ωB97M-V//r2SCAN+rVV10 run on amorphous MoO3 with 4.1 OH per nm² (a model of molybdenum's native oxide), reaction [C2H3O2]* + MoO2Cl2 → Cl* + [C2H3O2]MoO2Cl* at a full inhibitor layer of acetic acid (bound by AcOH + OH* → C2H3O2* + H2O; 4.1 per nm²), 1.46 nm² cell (remark: not checked against measurements; one patch of a glass that a learned potential made; the reference layer relaxed to a lower form) finished: reaction energy (from the separated reactants to the adsorbed products) = -0.98 eV
rev-vdW-DF2//r2SCAN+rVV10 run on bare Co(0001), reaction CCTBA → Co2(CO)5(C6H10)* + CO* (CCTBA = dicobalt hexacarbonyl tert-butylacetylene), 1.47 nm² cell (remark: not checked against measurements) finished: reaction energy (from the separated reactants to the adsorbed products) = -4.16 eV